Crystal & Symmetry & Case & Theory & Remark & Result \\
\hline
hexagonal BaPdO3 & P63mc, #186 & - & r2SCAN & - & E_f -1.7 eV per atom \\
monoclinic AgSn2Bi3 & Cc, #9 & - & r2SCAN+rVV10 & - & calculated band gap E_g 0.0 eV \\
KO8 & I4mm & - & r2SCAN+D4 & - & calculated band gap E_g 0.0 eV \\
trigonal CaVZnF6 & P312, #149 & - & LDA+U & - & magnetic moment 0.3 Bohr magnetons per atom \\
monoclinic SrCaI4 & P2/m, #10 & biaxially strained by -2% in the (100) plane & rev-vdW-DF2 & without LO-TO splitting & highest phonon wavenumber at q = 0 (without LO–TO splitting) 197 cm-1 \\
orthorhombic InGa2Sb2As & Imm2, #44 & - & LDA & - & E_f -0.2 eV per atom \\
trigonal K2AgIrCl6 & P-3m1, #164 & under uniaxial strain of +1% in the [1-100] direction, other dimensions fixed & PBEsol & without LO-TO splitting & highest phonon wavenumber at q = 0 (without LO–TO splitting) 322 cm-1 \\
monoclinic Ti7MnGe4 & C2/m, #12 & - & PBEsol & - & mean Mn–neighbor distance (9 nearest neighbors) 2.603 Å; mean Ti–neighbor distance (9 nearest neighbors) 2.754 Å \\